Simulation summary

[r2SCAN] TaMo (Pmmm, No. 47): formation energy = -0.17 eV/atom
[PBEsol] Ca2IrZn6 (P-3m1): formation energy = -0.28 eV/atom
[r2SCAN] Si2GeSn (Ama2): formation energy = 0.17 eV/atom
[MS-B86bl] Rh5Cu2 (Immm, No. 71) (remark: doubtful: it includes the strain energy of another functional's geometry): formation energy = 0.06 eV/atom
[BEEF-vdW] Zr2TaSiC4 (P3m1) (remark: doubtful: it includes the strain energy of another functional's geometry): formation energy = -0.08 eV/atom
[rev-vdW-DF2] BiIn2SbTe6 (Pm), sheet, 1 layer: formation energy = -0.14 eV/atom
[HSE06] SrLa3MgIn3 (R3m, No. 160) (remark: doubtful: it includes the strain energy of another functional's geometry): formation energy = -0.50 eV/atom
[PET-OMAD-S (machine-learned potential)] MgAg3In3 (R-3, No. 148): formation energy = -0.07 eV/atom